Simulation summary

[r2SCAN meta-GGA] CaCuScTe2Se (Cmcm): 5p orbital population per Te atom (occupied states) = 4.9, VBM-referenced center of mass of the occupied Te 5p partial DOS = -2.77 eV, 4p orbital population per Se atom (occupied states) = 5.0, VBM-referenced center of mass of the occupied Se 4p partial DOS = -3.69 eV
[r2SCAN+U] Li4MnNbW2O12 (P1, No. 1): mh* at 2° from [110] = 6.7 m_e, mh* at 6° from [1−10] = 7.1 m_e, hole effective mass perpendicular to the ab plane = 45 m_e